Computed values

1. breaking of the Si-O bond in a cluster model of SiO2, Si(OH)3-OSiF3, on reaction with OH⁻ in the aqueous phase, microsolvated by 3 extra waters, 1 mol/L etchant, associative route, not the most favorable path found: PBE0-D3(BJ)/SMD//B3LYP-D4 (remark: this method missed its lab check) largest free energy barrier at 25 °C measured from the reactants or any preceding minimum 67.5 kJ mol⁻¹
2. breaking of the Si-O bond in a cluster model of SiO2, Si(OSiH3)2F-OSiH3, on reaction with NH2O⁻ in the aqueous phase, 3 additional explicit water molecules, 1 M etchant, associative mechanism: ωB97M-V/SMD//B3LYP-D4 (remark: this method missed its lab check) largest free energy barrier at 25 °C measured from the reactants or any preceding minimum 60.0 kJ mol⁻¹, per-bond log10 TST rate (rate in s⁻¹) for 1 M etchant at T = 25 °C 2.3
3. aqueous Si–N cleavage in a silicon nitride cluster model (ring Si(OH)2NH(SiH2NH)2, site Si(OH)2-NH, etchant H3PO4), 3 additional explicit water molecules, 1 M etchant, associative mechanism: LC-ωPBE-D3(BJ)/SMD//B3LYP-D4 (remark: this method missed its lab check; ωB97M-V's Si-N barriers are far below those from measured etch rates) largest free energy barrier at 25 °C measured from the reactants or any preceding minimum 28.1 kJ mol⁻¹, per-bond log10 TST rate (rate in s⁻¹) for 1 M etchant at T = 25 °C 7.9
4. aqueous cleavage of the Si-N bond of Si(NH2)2(OH)-NHSiH3 (a cluster model of silicon nitride) by H2O2 (keeping its O-O bond), 3 additional explicit water molecules, 1 M etchant, associative mechanism: PBE0-D3(BJ)/SMD//B3LYP-D4 (remark: this method missed its lab check; ωB97M-V's Si-N barriers are far below those from measured etch rates) largest free energy barrier at 25 °C measured from the reactants or any preceding minimum 59.3 kJ mol⁻¹, per-bond log10 TST rate (rate in s⁻¹) for 1 M etchant at T = 25 °C 2.4
5. breaking of the Ge-Si bond in a cluster model of SiGe, GeH3-SiH3, on reaction with OH⁻ in the aqueous phase, 1 M etchant, +3 explicit H2O, direct reaction, no adduct formed: PBE0-D3(BJ)/SMD//B3LYP-D4 (remark: this method missed its lab check; ωB97M-V's barriers for Ge and SiGe are far above those from measured etch rates) largest free energy barrier at 25 °C measured from the reactants or any preceding minimum 113.7 kJ mol⁻¹, per-bond log10 TST rate (rate in s⁻¹) for 1 M etchant at T = 25 °C -7.1
6. H3PO4-facilitated water attack on cluster-modeled SiO2 (Si(OSiH3)F2-OSiH3) with Si-O bond rupture in an aqueous medium, 3 additional explicit water molecules, 1 M etchant, associative mechanism: ωB97M-V/SMD//B3LYP-D4 (remark: this method missed its lab check) largest free energy barrier at 25 °C measured from the reactants or any preceding minimum 56.9 kJ mol⁻¹, per-bond log10 TST rate (rate in s⁻¹) for 1 M etchant at T = 25 °C 2.8, base-10 logarithm of the second-order rate constant per bond in L/(mol·s) from the Eyring equation at 25 °C and infinite dilution 2.8
7. Si-C bond breaking by acid hydrolysis (H3O⁺, aqueous) in the SiF3-CH3 cluster model of a low-dielectric-constant organosilicate, no further explicit waters, etchant at 1 mol/L, direct path with no adduct: PBE0-D3(BJ)/SMD//B3LYP-D4 (remark: this method missed its lab check; with so few waters the separated reactants lie too high, so the etchant seems too reactive) largest free energy barrier at 25 °C measured from the reactants or any preceding minimum 183.7 kJ mol⁻¹, per-bond log10 TST rate (rate in s⁻¹) for 1 M etchant at T = 25 °C -19.4
8. Zr–O bond cleavage in Zr(OH)3-OZr(OH)3 (a cluster model of ZrO2) by H2O2 in aqueous solution with the reagent's O–O bond left intact, plus 3 explicit H2O, etchant conc. 1 M, route beginning with attachment of the incoming group to the metal: ωB97M-V/SMD//B3LYP-D4 (remark: this method missed its lab check; the metal has fewer neighbors than in many solids, so may react far more easily than its film; the metal may hold too few waters; ωB97M-V's barriers on metals are below measured ones; forms with a further bridge, which can be much lower, were left out) largest free energy barrier at 25 °C measured from the reactants or any preceding minimum 57.7 kJ mol⁻¹, per-bond log10 TST rate (rate in s⁻¹) for 1 M etchant at T = 25 °C 2.7